Simulation summary

Task: estimate the ωB97X-D3(BJ) result for gaseous AlCl2(OSiMe3)⁺ (doublet, cation of: dichloro(trimethylsiloxo)aluminium).
Answer: Hirshfeld spin population on the trimethylsiloxo ligand 0.99

Task: estimate the ωB97X-D3(BJ) result for gaseous SiCl3(OSiMe3)⁺ (doublet, cation of: trichloro(trimethylsiloxy)silane).
Answer: Hirshfeld spin population on the trimethylsiloxo ligand 0.99

Task: estimate the ωB97X-D3(BJ) result for gaseous GeCl3(OSiMe3)⁺ (doublet, cation of: trichloro(trimethylsiloxy)germane).
Answer: Hirshfeld spin population on the trimethylsiloxo ligand 1